Calculated properties

With r²SCAN-D4/SMD//B3LYP-D4, we obtain for the aqueous cleavage of the Si-N bond of Si(NHSiH3)2(NH2)-NHSiH3 (a cluster model of silicon nitride) by F⁻ with NH4⁺ (3 further explicit waters, etchant at 1 mol/L, its parts already together, associative path) (remark: this method missed its lab check) a Gibbs energy of the fourth transition state relative to the separated reactants (Si-N breaks, 25 °C) of 27.0 kJ/mol and a Gibbs energy of the product complex relative to the separated reactants (25 °C) of -43.1 kJ/mol.
With r²SCAN+rVV10, we obtain for the band of the wag of NH2 bonded to Hf (mixed with the bend of NH bonded to Hf and Si; one mode per cell) at the reacting site after the step N-H* + N-Hf(NH2)3* → (N)2Hf(NH2)2* + NH3 (earlier: HfCl4 binds at N-H and loses Cl as HCl, then NH3 replaces the grafted group's Cl with NH2, releasing HCl (three times)) on β-Si3N4(0001) with 6.0 NH2 and 6.0 NH per nm² (1.5 nm² cell) (remark: not checked against measurements; the product may have lower forms; less sure, as it couples to atoms that were held) an infrared intensity (per cell, field normal to the surface) of 1.9 km/mol.